According to r2SCAN, orthorhombic Ca8Ga2Al (No. 71) has an electrons per atom (filled shells, Ga 4s) of 1.6, a band centre from the Fermi level (filled shells, Ga 4s) of -5.81 eV, an electrons per atom (filled shells, Ga 4p) of 3.8, a band centre from the Fermi level (filled shells, Ga 4p) of -1.21 eV, an electrons per atom (filled shells, Al 3p) of 3.8 and a band centre from the Fermi level (filled shells, Al 3p) of -1.15 eV.
At the r2SCAN+rVV10 level, triclinic C9H12ClN3O3Zn (No. 2) shows an electrons per atom (filled shells, C 2p) of 2.6, a band centre from the valence band top (filled shells, C 2p) of -5.29 eV, an electrons per atom (filled shells, O 2p) of 4.7, a band centre from the valence band top (filled shells, O 2p) of -4.43 eV, an electrons per atom (filled shells, Cl 3p) of 5.7 and a band centre from the valence band top (filled shells, Cl 3p) of -2.21 eV.
According to r2SCAN, glaserite-type Tl2MoO4 (P-3m1) has an electrons per atom (filled shells, O 2p) of 4.7 and a band centre from the valence band top (filled shells, O 2p) of -2.33 eV.
According to r2SCAN, monoclinic Sr2CaGe2N2 (No. 11) has an electrons per atom (filled shells, Ge 4s) of 1.5, a band centre from the Fermi level (filled shells, Ge 4s) of -8.02 eV, an electrons per atom (filled shells, Ge 4p) of 2.8, a band centre from the Fermi level (filled shells, Ge 4p) of -2.54 eV, an electrons per atom (filled shells, N 2p) of 4.6 and a band centre from the Fermi level (filled shells, N 2p) of -2.62 eV.
According to r2SCAN, monoclinic Ru5Rh (No. 8) has an electrons per atom (filled shells, Ru 4d) of 7.1, a band centre from the Fermi level (filled shells, Ru 4d) of -3.30 eV, an electrons per atom (filled shells, Rh 4d) of 8.1 and a band centre from the Fermi level (filled shells, Rh 4d) of -3.54 eV.
According to r2SCAN, triclinic NaBi3V2O10 (No. 1) has an electrons per atom (filled shells, O 2p) of 4.9 and a band centre from the valence band top (filled shells, O 2p) of -2.46 eV.
According to r2SCAN+rVV10, rock-salt ErSb (Fm-3m) has an electrons per atom (filled shells, Er 5d) of 2.0, an electrons per atom (filled shells, Sb 5s) of 1.5, a band centre from the Fermi level (filled shells, Sb 5s) of -9.24 eV, an electrons per atom (filled shells, Sb 5p) of 3.9 and a band centre from the Fermi level (filled shells, Sb 5p) of -2.37 eV.
According to r2SCAN+rVV10, triclinic C16H15NO3S2 (No. 2) has an electrons per atom (filled shells, C 2p) of 2.8, a band centre from the valence band top (filled shells, C 2p) of -5.34 eV, an electrons per atom (filled shells, H 1s) of 0.6, a band centre from the valence band top (filled shells, H 1s) of -6.29 eV, an electrons per atom (filled shells, O 2p) of 4.5 and a band centre from the valence band top (filled shells, O 2p) of -5.06 eV.
At the r2SCAN level, Mg2RhPd (P4/mmm) shows an electrons per atom (filled shells, Rh 4d) of 8.9, a band centre from the Fermi level (filled shells, Rh 4d) of -1.80 eV, an electrons per atom (filled shells, Pd 4d) of 9.7 and a band centre from the Fermi level (filled shells, Pd 4d) of -3.01 eV.
At the r2SCAN level, tetragonal YMg2Pt2 (No. 139) shows an electrons per atom (filled shells, Y 4d) of 2.0, a band centre from the Fermi level (filled shells, Y 4d) of -2.88 eV, an electrons per atom (filled shells, Pt 5d) of 9.3 and a band centre from the Fermi level (filled shells, Pt 5d) of -3.37 eV.
At the r2SCAN level, monoclinic Ti3Mn5P4 (No. 6) shows an electrons per atom (filled shells, Ti 3d) of 3.1, a band centre from the Fermi level (filled shells, Ti 3d) of -2.33 eV, an electrons per atom (filled shells, Mn 3d) of 5.9, a band centre from the Fermi level (filled shells, Mn 3d) of -2.44 eV, an electrons per atom (filled shells, P 3p) of 3.9 and a band centre from the Fermi level (filled shells, P 3p) of -5.02 eV.
At the r2SCAN+rVV10 level, tetragonal ordered In0.5Al0.5Sb (No. 122) shows an electrons per atom (filled shells, Sb 5p) of 3.6 and a band centre from the valence band top (filled shells, Sb 5p) of -2.54 eV.